Simulation summary

We ran transition-state theory on r2SCAN+rVV10 on the reaction O-H* + WCl5 → O-WCl4* + HCl at a full inhibitor layer of bis(dimethylamino)dimethylsilane (bound by SiMe2(NMe2)2 + H* → SiC4H12N* + C2H7N; 2.1 per nm²) on a-SiO2 with a surface OH coverage of 4.1 per nm² (1.45 nm² slab cell, gas phase at 10 Pa) (remark: not checked against measurements; an unconfirmed saddle; one patch of a glass that a learned potential made; the slab has a lower form; with estimated vibrations) and found that its log10(net TOF / s⁻¹) at 250 °C, without competing reactions is -1.1, its log10(net TOF / s⁻¹) at 400 °C, without competing reactions is -0.9 and its log10(net TOF / s⁻¹) at 550 °C, without competing reactions is -0.7. When the reaction O-H* + AlMe3 → O-AlMe2* + CH4 (AlMe3 = trimethylaluminium) at a full inhibitor layer of aniline (bound by aniline + OH* → C6H6N* + H2O; 4.5 per nm²), less one molecule per cell, on a-Al2O3 with a surface OH coverage of 7.2 per nm² (1.11 nm² slab cell, gas phase at 10 Pa) is calculated with transition-state theory on HSE06-D3(BJ)//r2SCAN+rVV10 (remark: not checked against measurements; one patch of a glass that a learned potential made; the slab has a lower form; with estimated vibrations), the log10(net TOF / s⁻¹) at 150 °C, without competing reactions is -4.0, the log10(net TOF / s⁻¹) at 250 °C, without competing reactions is -3.7 and the log10(net TOF / s⁻¹) at 350 °C, without competing reactions is -3.5.